{"compound": "CuAlCr4S8", "space_group": "F-43m", "method": "MACE-MPA-0 (machine-learned potential)", "atomic volume [Å3/atom]": 17.6}
{"compound": "SnCdO2", "space_group": "P21/m", "method": "r²SCAN+rVV10", "atomic volume [Å3/atom]": 16.7}
{"compound": "CsAuBr2Cl", "space_group": "Cm", "method": "DFT-PBEsol", "remark": "doubtful: the gap is so narrow that the bands may be inverted", "orientationally averaged effective hole mass (harmonic average) [m_0]": 0.105}
{"compound": "NbMo3Se8", "space_group": "P-6m2", "system": "on the lattice of NbMo3S8", "method": "rev-vdW-DF2", "remark": "doubtful", "density of states N(E) averaged over approximately EF ± 0.4 eV [states/eV per atom]": 0.237}
{"compound": "TiSiC2", "space_group": "P63mc", "system": "-3% uniaxial strain along [0001]", "method": "PET-OMat-S (machine-learned potential)", "atomic volume [Å3/atom]": 11.7}
{"compound": "W2IrNi", "space_group": "Pmm2", "method": "DFT-PBE", "density of states N(E) averaged over approximately EF ± 0.2 eV [states/eV per atom]": 0.681, "average Fermi velocity [10⁵ m/s]": 4.212}
{"compound": "InSbNP", "space_group": "P3m1", "system": "+2% biaxial strain in the (0001) plane", "method": "DFT-PBE", "remark": "doubtful: the gap is so narrow that the bands may be crossed or inverted", "calculated Eg (direct) [eV]": 0.313}
{"compound": "Cd2TiMnO6", "space_group": "P4/mmm", "method": "DFT-r2SCAN", "magnetic moment [Bohr magnetons per atom]": 0.31}